First-principles data

We ran r²SCAN+rVV10 on SrSnS$_{3}$ (#62) and found that its density is 4.45 g/cm³, its energy above competing phases is -23 meV/atom and its cohesive energy is 4.27 eV/atom.
When Ni$_{9}$O$_{10}$ (#2) is calculated with r2SCAN meta-GGA, the largest atomic moment is 1.58 μB, the magnetisation is 0.00 T and the lead of parallel spins over the best other order is -120 meV per magnetic atom.
When Ba$_{2}$HfTiO$_{6}$ (#225) is calculated with r2SCAN meta-GGA, the formation energy is -3.5 eV per atom.
When Ca$_{5}$Pd$_{2}$ (#15) is calculated with r2SCAN meta-GGA, the magnetic moment is 0.0 μB per atom.
We ran r2SCAN meta-GGA on Sr$_{3}$Ta$_{4}$O$_{12}$(100) surface (#204) and found that its surface energy is 1.2 J/m².
We ran HSE06 hybrid DFT on Ag$_{3}$SbSe$_{2}$S$_{2}$ (#5) and found that its theoretical least direct gap is 1.07 eV and its theoretical band gap with spin-orbit coupling is 1.06 eV.
When δ-MoN (#186) is calculated with r²SCAN+rVV10, the density is 9.15 g/cm³, the energy above competing phases is 22 meV/atom, the cohesive energy is 5.99 eV/atom and the states at Fermi level is 0.33 per eV per atom. In experiments on MoN (phase not stated), the density is 9180 kg/m³.
We ran G0W0 with spin-orbit coupling on AgCdAlTe$_{3}$ (#8) and found that its theoretical band gap is 1.5 eV.